Task: estimate the HSE06 result for Nb on Pb's site in Pb2ZrTiO6 (R3m) (on the 3a site with 9 O neighbours at a mean 2.77 Å).
Answer: distance between Nb and its nearest neighbor O in the +3 charge state 1.88 angstrom, Nb displacement from the ideal lattice site, charge state +3 0.80 angstrom, distance between Nb and its nearest neighbor O in the +2 charge state 1.97 angstrom, Nb displacement from the ideal lattice site, charge state +2 0.96 angstrom, distance between Nb and its nearest neighbor O in the +1 charge state 2.06 angstrom and Nb displacement from the ideal lattice site, charge state +1 0.93 angstrom